Calculated properties

According to DFT-PBEsol, Na2GeN2 (space group I4/mmm) (+0.75% biaxial strain in the (100) plane) has a strain energy E_s of 0.660 meV atom⁻¹ and a half-trace of the in-plane stress tensor (compression negative) of 0.859 GPa. According to GFN1-xTB (tight binding), In6NP4As (space group R3) (-1% biaxial strain in the (0001) plane) has a strain energy E_s of 1.794 meV atom⁻¹ and a half-trace of the in-plane stress tensor (compression negative) of -1.160 GPa. At the PET-OMAD-S (machine-learned potential) level, intermetallic Nb3In (space group Pm-3n) (-1% biaxial strain in the (110) plane) shows a strain energy E_s of 1.287 meV atom⁻¹ and a half-trace of the in-plane stress tensor (compression negative) of -1.193 GPa. According to rev-vdW-DF2, intermetallic Au2CuSn (space group R3m) (-1.5% biaxial strain in the (10-10) plane) (remark: doubtful) has a strain energy E_s of 1.723 meV atom⁻¹. At the DFT (r2SCAN) level, CuCd2GaSe4 (space group I-4) (-2.4% biaxial strain in the (110) plane) shows a strain energy E_s of 8.645 meV atom⁻¹ and a half-trace of the in-plane stress tensor (compression negative) of -2.307 GPa. According to r²SCAN+D3(BJ), RbNaMgO2 (space group C2/c) (+1.5% biaxial strain in the (001) plane) has a strain energy E_s of 2.313 meV atom⁻¹ and a half-trace of the in-plane stress tensor (compression negative) of 1.564 GPa. According to DFT-PBEsol, magnesium mercury telluride (MgHgTe2) (space group P-4m2) (+0.5% biaxial strain in the (001) plane) has a strain energy E_s of 0.194 meV atom⁻¹ and a half-trace of the in-plane stress tensor (compression negative) of 0.183 GPa. At the N12 level, CuAgGeS2Te (space group Cm) (+3% biaxial strain in the (010) plane) shows a strain energy E_s of 12.41 meV atom⁻¹ and a half-trace of the in-plane stress tensor (compression negative) of 3.056 GPa.